When a S substitutional on C adjacent to a vanadium substitutional on Si in 4H-silicon carbide (4H polytype, charge +3, on the C site with 4 Si at 1.89 Å and the Si site with 4 C at 1.88 to 1.89 Å, atom: C with 3 Si at 1.89 to 1.92 Å and 1 V at 1.90 Å, 1.9 Å from the defect) is calculated with HSE06 ΔSCF on r²SCAN geometries (remark: such values missed their lab check), the C 1s core-level shift relative to the same site in the perfect crystal is 1.27 eV and the C 1s XPS chemical shift vs. the mean of all carbon sites in the defect-free crystal is 1.25 eV.

We ran rev-vdW-DF2//r²SCAN+rVV10 on the reaction O-Zr(NMe2)3* + H2 → O-ZrH(NMe2)2* + HNMe2 (co-reactant's ligand exchange; following O-H* + Zr(NMe2)4 → O-Zr(NMe2)3* + HNMe2; the grafted Zr is bonded to one O and one OH of the surface) on α-cristobalite SiO2(101) with 4.9 single silanols per nm² (1.63 nm² cell) (remark: r2SCAN+rVV10 missed its lab check on barriers; the starting surface has a lower form) and found that its E_act (adsorbed reactants → TS) is 0.94 eV, its energy of the transition state with respect to the infinitely separated reactants is 0.83 eV, its E(TS) − E(adsorbed products) is 0.49 eV and its overall barrier height including desorption, max(E_j − E_i) over all states i and later states j is 1.37 eV.

When Ir interstitial in hydrogenated amorphous silicon carbonitride (a-SiCN:H, 21 at.% H) (defect charge +1, ensemble average over cells) is calculated with DFT (r2SCAN) (remark: not checked against measurements; the glass is a bond-switching model; a saddle is unconfirmed; the guest binds to a flaw of the glass in some cells; a lower path may be missing), the migration barrier over 10 Å from the lowest-energy site is 5.93 eV.

When 2H-WSe₂ (P63/mmc) with a substitutional N_Se density of 3.2×10²⁰ cm⁻³ (1% of the Se sublattice) (bulk layered structure, periodically repeated neutral impurities, r2SCAN+rVV10 lattice of the pure host, spin-orbit coupling not included) is calculated with TASK on r²SCAN+rVV10 geometries (remark: not checked against measurements; its carriers are neither clearly free nor bound; the valence band edge is ill-defined), the calculated average minority-spin in-gap impurity band energy relative to the VBM is 0.14 eV, the calculated bottom of the in-gap minority-spin impurity band, measured from the valence band maximum is 0.11 eV, the calculated E_top − E_VBM of the minority-spin in-gap impurity band is 0.21 eV, the occupancy of the minority-spin in-gap impurity band is 10 %, the weight of the minority-spin in-gap impurity states on the N site is 11 % and the projection of the spin-down (minority) in-gap impurity band onto the atoms adjacent to N is 14 %.